Computed values

crystal & symmetry & theory & result \\
\hline
KPt₂Sb₂Th & P3̄m1 & r2SCAN+rVV10 & colour parameter L* 71; CIELAB a* 8; CIELAB b* 22; CIELAB chroma C* 24 \\
Cu₂Se₃Ti & P2₁/m & r2SCAN+rVV10 & electron effective mass along the b axis 0.32 m_e; electron effective mass in a direction tilted 3 degrees from the c axis 2.1 m_e; electron effective mass at 3° from the normal to the bc plane 5.3 m_e \\
(VO)₃(AsO₄)₂·2H₂O & P1̄ & r2SCAN+U & net spin moment 0.14 μB per atom \\
Au₄Mg₂SrZn & R3̄m & DFT-r2SCAN & worst-axis resistivity scaling figure of merit ρ0 × λ 31.9 ×10⁻¹⁶ Ω m² \\